Co3CuBeSi3 (R3), (10-11) surface, no spin by r²SCAN → E_surf 2.05 J m⁻²
Ni1 Pd2 (#139), (105) surface plane by r²SCAN → E_surf 1.65 J m⁻²
B2 Co2 Re1 W1 (#31), (103) surface plane, non-spin-polarized by r²SCAN → E_surf 3.45 J m⁻²
Cs2 Fe1 Se4 V1 (#93), (001) surface plane by r²SCAN+rVV10 → E_surf 0.39 J m⁻²
Mg4 S1 Te3 (#25), (122) surface plane by r²SCAN+rVV10 → E_surf 0.50 J m⁻²
Ge1 V8 W1 (#88), (301) surface plane by r²SCAN → E_surf 2.85 J m⁻²
chalcopyrite ZnGeSb₂, (114) surface plane by r²SCAN+D4 → E_surf 0.68 J m⁻²
Cs1 Eu1 F7 Y1 (#8), (201) surface plane by r²SCAN+rVV10 → E_surf 0.55 J m⁻²
C2 Hf3 Pt1 (#63), (001) surface plane by r²SCAN → E_surf 1.85 J m⁻²
Al2 Si2 Y1 (#164), (01-13) surface plane by r²SCAN → E_surf 0.89 J m⁻²
In1 Sn2 V9 (#63), (111) surface plane by r²SCAN → E_surf 1.92 J m⁻²
Bi1 Sb1 (#62), (100) surface plane by r²SCAN+D4 → E_surf 0.22 J m⁻²
MnFeSi2 (P21), (011) surface by r²SCAN → E_surf 1.83 J m⁻²
Cr2Se2S (C2/c), (001) surface by r²SCAN+rVV10 → E_surf 0.87 J m⁻²
As2 Ba2 Zn1 (#72), (310) surface plane by r²SCAN → E_surf 0.50 J m⁻²
Co2 Mg3 Ru1 (#164), (11-21) surface plane by r²SCAN → E_surf 1.15 J m⁻²